Simulation summary

r2SCAN+rVV10 predicts that the band of the bend of SiH bonded to two Cl and Si (the lower in wavenumber of 2 such; one mode per cell) at the reacting site after the step SiH2Cl2(g) → SiHCl2* + H* (at the two atoms of one dimer (bare Si and bare Si)) on clean Si0.75Ge0.25(001)-2×1 (2.4 nm² supercell) (remark: not checked against measurements; this method's intensities are noisy on Si and Ge, and weak ones by twofold or more; the product may have lower forms) has an infrared intensity (per cell, field normal to the surface) of 69 km/mol.

RPBE//rev-vdW-DF2 gives the elementary step CH3CO* → CH3* + CO* on Ni-terminated δ-phase Ni2Si(100) (b < a < c setting) an activation barrier from the adsorbed reactant of 0.82 eV.

r2SCAN+rVV10 predicts that the reaction Hf(NMe2)4 → C8H23HfN4* + H* (by C-H scission, on the surface's metal atoms; Hf(NMe2)4 = tetrakis(dimethylamido)hafnium) on bare TiN(100) slab (1.16 nm² surface unit cell) (remark: this method missed its lab check on barriers; crowded by its periodic images) has an activation barrier (from the adsorbed state) of 0.97 eV and a transition-state energy (relative to the separated reactants) of -2.06 eV.

harmonic transition-state theory on r2SCAN+rVV10//rev-vdW-DF2 predicts that the reaction cyclo[CCCHCHCHCH]* + O* → cyclo[CCCCHCHCH]* + OH* on Ir(111) (remark: the same calculation in rev-vdW-DF2 missed its lab check on barriers) has a log10 of the forward rate constant in s⁻¹ (200 °C, per site at unit coverages) of -3.6, a log10 of the forward rate constant in s⁻¹ (300 °C, per site at unit coverages) of -0.8, a log10 of the forward rate constant in s⁻¹ (400 °C, per site at unit coverages) of 1.3 and a log10 of the backward rate constant in s⁻¹ (300 °C, per site at unit coverages) of 6.8.

r²SCAN gives a Ga atom (bonded to 4 O; 3.09 Å from the defect) at an O vacancy (charge +2; the missing O was bonded to 2 Ga and 1 Zn; nearest metals Ga at 2.0 Å, Zn at 2.4 Å, Ga at 2.9 Å, Ga at 3.0 Å and Ga at 3.1 Å) in amorphous gallium zinc oxide with an atomic Ga:Zn ratio of 5:1 (remark: not checked against measurements; a learned potential made the glass; includes a lasting rearrangement of the glass; without the cell's charged background, about 0.2 eV higher per unit of positive charge; with the core hole its sign may differ) an initial-state Ga 1s binding-energy shift (relative to its element's mean in the defect-free film) of 0.71 eV and an initial-state Ga 1s binding-energy shift (relative to the same atom without the defect) of 0.51 eV.

CCSD(T)//ωB97X-D3(BJ) predicts that the gas-phase dissociative electron attachment e⁻ + SnH3(NHMe) → SnH3⁻ + NHMe (remark: not checked against measurements) has a thermochemical threshold energy at 0 K of 0.97 eV.

transition-state theory on optB88-vdW//r2SCAN+rVV10 gives the reaction HfCp2Me2 → Hf(C5H5)2Me* + Me* (HfCp2Me2 = bis(cyclopentadienyl)dimethylhafnium) at a full inhibitor layer of butylphosphonic acid (bound by BuPO3H2 → PC4H10O3* + ½ H2; 5.4 per nm²), less one molecule per cell, on clean (110) facet of W (surface cell area 1.48 nm², p = 10 Pa) (remark: not checked against measurements; from a constrained structure, not a true saddle; its electronic state is in doubt; the inhibitors move aside, over an unknown barrier; the reference layer relaxed to a lower form; with estimated vibrations) a log10 of the rate constant of the reaction from the adsorbed state in s⁻¹ (250 °C) of -47.1.

r2SCAN-D4/SMD//B3LYP-D4 with no outer waters gives the aqueous conversion of [In(C6H4NO2)(H2O)4]²⁺ (octahedral, singlet, ligand bound by 1 carboxyl O and 1 ring N) to [In(C6H4NO2)(H2O)5]²⁺ (capped trigonal prismatic, singlet, ligand bound by 1 carboxyl O and 1 ring N) (balanced by liquid water; ligand, in any protonation state: picolinate) (remark: not checked against measurements) a standard Gibbs energy change at 25 °C of 6.7 kJ/mol.

r2SCAN with HSE06 band edges predicts that Mo incorporated on the In sublattice in ordered In0.125Al0.875N in Cm, no. 8 (alloy with an ordered atomic arrangement) has a zero phonon line (electron capture at charge +2) of 2.72 eV, a relaxation energy (electron capture at charge +2) of 0.67 eV, a mean phonon energy (electron capture at charge +2) of 93 meV, a lower bound on the Huang Rhys factor (electron capture at charge +2) of 7.2, a classical barrier to nonradiative capture (electron capture at charge +2) of 1.56 eV and an emission width at 300 K (electron capture at charge +2) of 0.60 eV.

binary-encounter-Bethe (BEB) theory on Hartree-Fock orbitals with an ωB97M-V threshold predicts that gaseous Ru(PhEt)(C4H6) (name: (butadiene)(ethylbenzene)ruthenium) (remark: not checked against measurements; Hartree-Fock's electronic state may differ from DFT's) has a total electron-impact ionization cross section at 8 eV of 0.369 Å², a total electron-impact ionization cross section at 10 eV of 1.33 Å², a total electron-impact ionization cross section at 12 eV of 3.01 Å², a total electron-impact ionization cross section at 15 eV of 6.32 Å², a total electron-impact ionization cross section at 20 eV of 13.1 Å² and a total electron-impact ionization cross section at 30 eV of 23.2 Å².

r²SCAN gives the H–H complex (H_i–H_i) in fluorite CaF2 (charge 0, atom: Ca with 8 F at 2.34 to 2.38 Å and 1 H at 2.55 Å, 2.5 Å from the defect) a Bader charge of Ca (ground state) of 1.69 e and a change in the Bader charge of Ca (from the perfect crystal) of 0.00 e.

r2SCAN+rVV10 predicts that AlMe2(OiPr) adsorbed on fluorinated monoclinic HfO2(-111), with 18.3 F per nm² (coverage 0.76 × 10¹⁴ cm⁻², molecular state) (remark: the surface is metastable, as it has a lower form; a bond of the surface opens) has a net Bader charge on the adsorbate of 0.28 e and a vacuum level shift on adsorption of -1.50 eV.

scalar-relativistic CCSD(T) gives the carbon–barium neutral-atom pair in isolation (lowest-energy electronic solution found, vs. two non-interacting atoms) (remark: not checked against measurements) an interaction energy (0.45 Å apart) of 944.9 eV, an interaction energy (0.5 Å apart) of 702.8 eV, an interaction energy (0.6 Å apart) of 405.1 eV, an interaction energy (0.7 Å apart) of 247.8 eV, an interaction energy (0.8 Å apart) of 158.0 eV and an interaction energy (0.9 Å apart) of 101.7 eV.

r2SCAN+rVV10 predicts that one Ar atom in non-crystalline SiO2 with 1 mol of OH per 6 mol of Si (simulation cell Si36O75H6) (lowest-energy interstitial site of one cell, centre 3.38 Å from the nearest pristine host atom, shortest contact with the host Ar···O 3.40 Å) (remark: not checked against measurements; the glass is a bond-switching model) has a solution energy (from the free gas, negative if bound) of -0.30 eV and a zero-point correction to the solution energy of 0.01 eV.

HSE06 on r2SCAN geometries predicts that a Zn atom (bonded to 4 O; to 5 O without the defect; 3.51 Å from the defect) at an O vacancy holding two H (charge +2; as one H on metal and a hydroxyl; the missing O was bonded to 4 In; nearest metals In at 1.9 Å, In at 2.2 Å, In at 2.3 Å, In at 2.3 Å and Zn at 3.5 Å) in amorphous indium zinc oxide with an atomic In:Zn ratio of 1:1 (remark: such values missed their lab check; a learned potential made the glass) has a quadrupole coupling C_Q of ⁶⁷Zn of 19.3 MHz.

r2SCAN+rVV10 predicts that the reaction As-As + H2O → As-OH + H-As of one molecule with one As-As bond in As2Se3 (amorphous) (at one 2.52 Å bond picked for a low transition state, with the attacked As bonded to 2 Se and 1 As, and the leaving As to 2 Se and 1 As at angles of 86° and 96° to the bond) (remark: a learned potential made the glass; other bonds change too; includes a lasting rearrangement of the glass) has a zero-point correction to the reaction energy (from the free gas and the empty glass) of -0.01 eV.